Computed values

calcium rhodium niobium oxide Ca<sub>2</sub>RhNbO<sub>6</sub> (#11) by DFT (r2SCAN) -> cell volume per atom 11.7 Å³/atom
Mn<sub>5</sub>Ge<sub>3</sub>N (#193) by DFT (r2SCAN) -> G 60 GPa, tensile modulus 147 GPa